First-principles data

BLYP predicts that the (11-20) rhombohedral SnGe surface in R-3m (hydrogen-terminated film, 8.8 Å thick) (remark: doubtful: it includes the strain energy of another functional's geometry) has a surface energy relative to the bulk and H2 molecules of 0.269 J/m².
PBE predicts that the (100) tetragonal SiGe₅ surface in I-4m2 (hydrogen-terminated film, 6.0 Å thick) (remark: doubtful: it includes the strain energy of another functional's geometry) has a surface energy relative to the bulk and H2 molecules of 0.324 J/m².